Calculated properties

La2PdAuGe2 in P-6m2 | r2SCAN meta-GGA | imaginary part of the dielectric constant due to interband transitions at 0.5 eV 24 | imaginary part of the dielectric constant due to interband transitions at 0.75 eV 47 | imaginary part of the dielectric constant due to interband transitions at 1 eV 40 | imaginary part of the dielectric constant due to interband transitions at 1.25 eV 36 | imaginary part of the dielectric constant due to interband transitions at 1.5 eV 21 | imaginary part of the dielectric constant due to interband transitions at 2 eV 7.8
monoclinic In8Bi3 in C2/m | r2SCAN+rVV10 | imaginary part of the dielectric constant due to interband transitions at 3 eV 11 | imaginary part of the dielectric constant due to interband transitions at 5 eV 1.7
rhombohedral HfCu8Au3 in R3m | r2SCAN meta-GGA | imaginary part of the dielectric constant due to interband transitions at 0.5 eV 148 | imaginary part of the dielectric constant due to interband transitions at 0.75 eV 93 | imaginary part of the dielectric constant due to interband transitions at 1 eV 49 | imaginary part of the dielectric constant due to interband transitions at 1.25 eV 34 | imaginary part of the dielectric constant due to interband transitions at 1.5 eV 20 | imaginary part of the dielectric constant due to interband transitions at 2 eV 19
orthorhombic Sr3ZnGa2 in Cmmm | r2SCAN meta-GGA | imaginary part of the dielectric constant due to interband transitions at 3 eV 4.8 | imaginary part of the dielectric constant due to interband transitions at 5 eV 4.1
cubic CoInSb in F-43m | r2SCAN meta-GGA | imaginary part of the dielectric constant due to interband transitions at 3 eV 15 | imaginary part of the dielectric constant due to interband transitions at 5 eV 9.6
Sr2Ag2Ge in C2/m | r2SCAN meta-GGA | imaginary part of the dielectric constant due to interband transitions at 0.5 eV 48 | imaginary part of the dielectric constant due to interband transitions at 0.75 eV 39 | imaginary part of the dielectric constant due to interband transitions at 1 eV 27 | imaginary part of the dielectric constant due to interband transitions at 1.25 eV 18 | imaginary part of the dielectric constant due to interband transitions at 1.5 eV 16 | imaginary part of the dielectric constant due to interband transitions at 2 eV 13
cubic Y4NiAl in F-43m | r2SCAN meta-GGA | imaginary part of the dielectric constant due to interband transitions at 0.5 eV 64 | imaginary part of the dielectric constant due to interband transitions at 0.75 eV 40 | imaginary part of the dielectric constant due to interband transitions at 1 eV 35 | imaginary part of the dielectric constant due to interband transitions at 1.25 eV 26 | imaginary part of the dielectric constant due to interband transitions at 1.5 eV 23 | imaginary part of the dielectric constant due to interband transitions at 2 eV 20
tetragonal CaTiIr in P4/nmm | r2SCAN meta-GGA | imaginary part of the dielectric constant due to interband transitions at 3 eV 12 | imaginary part of the dielectric constant due to interband transitions at 5 eV 11
tetragonal Y2RuPt in P4/mmm | r2SCAN meta-GGA | imaginary part of the dielectric constant due to interband transitions at 3 eV 9.5 | imaginary part of the dielectric constant due to interband transitions at 5 eV 8.6
orthorhombic CaNiSn3 in Cmmm | r2SCAN meta-GGA | imaginary part of the dielectric constant due to interband transitions at 3 eV 14 | imaginary part of the dielectric constant due to interband transitions at 5 eV 7.1
PdGe4 in P4/nbm | r2SCAN+rVV10 | imaginary part of the dielectric constant due to interband transitions at 0.5 eV 103 | imaginary part of the dielectric constant due to interband transitions at 0.75 eV 74 | imaginary part of the dielectric constant due to interband transitions at 1 eV 58 | imaginary part of the dielectric constant due to interband transitions at 1.25 eV 51 | imaginary part of the dielectric constant due to interband transitions at 1.5 eV 40 | imaginary part of the dielectric constant due to interband transitions at 2 eV 30
monoclinic Hf2Zr3TaN6 in C2/m | r2SCAN meta-GGA | imaginary part of the dielectric constant due to interband transitions at 0.5 eV 118 | imaginary part of the dielectric constant due to interband transitions at 0.75 eV 42 | imaginary part of the dielectric constant due to interband transitions at 1 eV 19 | imaginary part of the dielectric constant due to interband transitions at 1.25 eV 9.9 | imaginary part of the dielectric constant due to interband transitions at 1.5 eV 5.6 | imaginary part of the dielectric constant due to interband transitions at 2 eV 2.6
cubic Fr2TlCuBr6 in Fm-3m | r2SCAN+rVV10 | imaginary part of the dielectric constant due to interband transitions at 0.5 eV 10 | imaginary part of the dielectric constant due to interband transitions at 0.75 eV 11 | imaginary part of the dielectric constant due to interband transitions at 1 eV 9.2 | imaginary part of the dielectric constant due to interband transitions at 1.25 eV 7.5 | imaginary part of the dielectric constant due to interband transitions at 1.5 eV 6.0 | imaginary part of the dielectric constant due to interband transitions at 2 eV 0.81
Mg3IrPd2Sn3 in P-62m | r2SCAN meta-GGA | imaginary part of the dielectric constant due to interband transitions at 0.5 eV 42 | imaginary part of the dielectric constant due to interband transitions at 0.75 eV 54 | imaginary part of the dielectric constant due to interband transitions at 1 eV 57 | imaginary part of the dielectric constant due to interband transitions at 1.25 eV 35 | imaginary part of the dielectric constant due to interband transitions at 1.5 eV 26 | imaginary part of the dielectric constant due to interband transitions at 2 eV 16
monoclinic Ag3Ga7 in C2/m | r2SCAN meta-GGA | imaginary part of the dielectric constant due to interband transitions at 0.5 eV 152 | imaginary part of the dielectric constant due to interband transitions at 0.75 eV 97 | imaginary part of the dielectric constant due to interband transitions at 1 eV 65 | imaginary part of the dielectric constant due to interband transitions at 1.25 eV 53 | imaginary part of the dielectric constant due to interband transitions at 1.5 eV 42 | imaginary part of the dielectric constant due to interband transitions at 2 eV 26
orthorhombic Y2RuRhGa in Imm2 | r2SCAN meta-GGA | imaginary part of the dielectric constant due to interband transitions at 3 eV 18 | imaginary part of the dielectric constant due to interband transitions at 5 eV 6.7
VCuZnAl in P4mm | r2SCAN meta-GGA | imaginary part of the dielectric constant due to interband transitions at 3 eV 18 | imaginary part of the dielectric constant due to interband transitions at 5 eV 10
orthorhombic CaMg4Cu in Pmma | r2SCAN meta-GGA | imaginary part of the dielectric constant due to interband transitions at 3 eV 3.9 | imaginary part of the dielectric constant due to interband transitions at 5 eV 2.2
tetragonal Zr3AuZn2 in P4/mmm | r2SCAN meta-GGA | imaginary part of the dielectric constant due to interband transitions at 3 eV 12 | imaginary part of the dielectric constant due to interband transitions at 5 eV 7.8
LaPtZn2Ge in Imm2 | r2SCAN meta-GGA | imaginary part of the dielectric constant due to interband transitions at 0.5 eV 31 | imaginary part of the dielectric constant due to interband transitions at 0.75 eV 32 | imaginary part of the dielectric constant due to interband transitions at 1 eV 29 | imaginary part of the dielectric constant due to interband transitions at 1.25 eV 26 | imaginary part of the dielectric constant due to interband transitions at 1.5 eV 20 | imaginary part of the dielectric constant due to interband transitions at 2 eV 14
Na2Hf2ZrS6 in C2/m | r2SCAN meta-GGA | imaginary part of the dielectric constant due to interband transitions at 3 eV 7.3 | imaginary part of the dielectric constant due to interband transitions at 5 eV 3.4
CaMn2Ge2 in I4/mmm | r2SCAN meta-GGA | imaginary part of the dielectric constant due to interband transitions at 3 eV 14 | imaginary part of the dielectric constant due to interband transitions at 5 eV 7.4
orthorhombic YNi2Al10 in Cmcm | r2SCAN meta-GGA | imaginary part of the dielectric constant due to interband transitions at 0.5 eV 138 | imaginary part of the dielectric constant due to interband transitions at 0.75 eV 87 | imaginary part of the dielectric constant due to interband transitions at 1 eV 62 | imaginary part of the dielectric constant due to interband transitions at 1.25 eV 50 | imaginary part of the dielectric constant due to interband transitions at 1.5 eV 41 | imaginary part of the dielectric constant due to interband transitions at 2 eV 29
tetragonal In5Ga2 in P4/mbm | r2SCAN meta-GGA | imaginary part of the dielectric constant due to interband transitions at 0.5 eV 246 | imaginary part of the dielectric constant due to interband transitions at 0.75 eV 127 | imaginary part of the dielectric constant due to interband transitions at 1 eV 90 | imaginary part of the dielectric constant due to interband transitions at 1.25 eV 51 | imaginary part of the dielectric constant due to interband transitions at 1.5 eV 33 | imaginary part of the dielectric constant due to interband transitions at 2 eV 13